the aqueous equilibrium [Cu(C2H3N3)(H2O)2]⁺ ⇌ [Cu(C2H3N3)(OH)] + H2O + H⁺, ligand, in any protonation state: 1,2,4-triazole
functional: PBE0-D3(BJ)/SMD//B3LYP-D4 with no outer waters and a literature proton hydration energy
remark: the same calculation in ωB97M-V/SMD missed its lab check; the method's mean absolute error on like measurements is 4.1 log units
pKa at 25 °C: 7.7

H⁺ release from [Ce(C2H3O2)(H2O)7]²⁺ yielding [Ce(C2H3O2)(OH)(H2O)5]⁺ + H2O in water, ligand, in any protonation state: acetate
functional: ωB97M-V/SMD//B3LYP-D4 with 12 explicit outer waters
remark: this method missed its lab check; the method's mean absolute error on like measurements is 1.6 log units
pKa at 25 °C: 7.3
standard Gibbs energy of reaction at 25 °C: 41.9 kJ/mol

reaction [In(OH)3(H2O)3](aq) ⇌ [In(OH)4(H2O)]⁻(aq) + H2O + H⁺(aq)
functional: r²SCAN-D4/SMD//B3LYP-D4 with 12 explicit outer waters
remark: the same calculation in ωB97M-V/SMD missed its lab check; the method's mean absolute error on like measurements is 2.6 log units
pKa at 25 °C: 11.7

aqueous-phase conversion of [Ce(SO4)2(H2O)6]⁻ to [Ce(SO4)2(OH)(H2O)5]²⁻ with release of H⁺, ligand, in any protonation state: sulfate
functional: ωB97M-V/SMD//B3LYP-D4 with no outer waters and a literature proton hydration energy
remark: this method missed its lab check; the method's mean absolute error on like measurements is 4.1 log units
pKa at 25 °C: 13.6
standard Gibbs energy of reaction at 25 °C: 77.7 kJ/mol